First-principles data

HSE12s predicts that the neutral point defect V_Y in Pt6YB2 (P6/mmm, No. 191) (54-atom cell) has a N(E) within ~0.4 eV of EF of 0.245 states/eV per atom.
r²SCAN gives ScLaAs2Te2 (Pmn2_1, No. 31) a direction-averaged hole mass mh (harmonic mean) of 0.480 mₑ and a ΔE_mix vs. Pnma ScAsTe and Pnma LaAsTe of 16.32 meV atom⁻¹.
HSE12s gives W6PCl17 (Imm2, No. 44) (remark: doubtful: a missing or small moment may come from starting with too little spin, or none) a calculated widest DOS gap near the Fermi level EF of 0.435 eV and a calculated HOMO-LUMO gap of 0.214 eV.
PBEsol predicts that the point defect N_C in RhTi2C (R-3m, No. 166) (1 in 7) has a N(E) within ~0.4 eV of EF of 0.659 states/eV per atom.
HSE06 gives the (110) surface plane of Cr2Mg2O7 (C2/m, No. 12) (4.9 Å film) (remark: doubtful: the run may have ended in a false, metastable or unconverged electronic or spin state) an ionization energy of 6.12 eV.
HSE12 predicts that the neutral point defect V_Hf (site 1 of 4) in ZrHf4S9Te (P3m1, No. 156) (45-atom cell) has a N(E) within ~0.4 eV of EF of 0.034 states/eV per atom.
r²SCAN gives the neutral point defect Mg_i in cubic perovskite rubidium magnesium chloride (40-atom cell, from the pure elements) an E_f of 4.39 eV.
PBEsol gives the (100) surface plane of Cu3NiPt2 (C2/m, No. 12) (15.6 Å film) a N(E) within ~0.2 eV of EF of 0.699 states/eV per atom.